DFT results

single Mo adatom on Cu(100) with Pt in a quarter of its top layer
functional: RPBE
remark: not checked against measurements; functionals disagree on its spin; the added element's arrangement is assumed
hopping diffusion barrier in the easiest direction: 0.629 eV
barrier for exchange with a surface atom: 0.590 eV

P adatom on Co(0001)
functional: RPBE
remark: the same calculation in r2SCAN+rVV10 missed its lab check on barriers
hopping diffusion barrier in the easiest direction: 0.136 eV

single Ru adatom on 1 ML pseudomorphic Pt/Ir(111)
functional: r2SCAN+rVV10
remark: not checked against measurements; the added element's arrangement is assumed
hopping diffusion barrier in the easiest direction: 0.150 eV

a single W adatom on Mo(110) under 3% of biaxial tension
functional: RPBE
remark: not checked against measurements
hopping diffusion barrier in the easiest direction: 0.699 eV

single Mo adatom on Ta(110) with Au in a quarter of its top layer
functional: DFT (PBEsol)
remark: not checked against measurements; the added element's arrangement is assumed
hopping diffusion barrier in the easiest direction: 1.285 eV
barrier for exchange with a surface atom: 1.068 eV

a single W adatom on W(110) with In in a quarter of its top layer
functional: r2SCAN+rVV10
remark: not checked against measurements; the adatom is metastable, as it's lower once it enters or rearranges the surface; the added element's arrangement is assumed
hopping diffusion barrier in the easiest direction: 2.668 eV
barrier for exchange with a surface atom: 2.592 eV

isolated Ru adatom on Ru(0001) with 0.25 ML of Ag substituted into the surface layer
functional: DFT (PBEsol)
remark: not checked against measurements; the added element's arrangement is assumed
hopping diffusion barrier in the easiest direction: 1.982 eV
barrier for exchange with a surface atom: 2.210 eV

single Ru atom adsorbed on the Ti(0001) surface at a biaxial tensile strain of 3%
functional: r2SCAN+rVV10
remark: not checked against measurements
hopping diffusion barrier in the easiest direction: 0.194 eV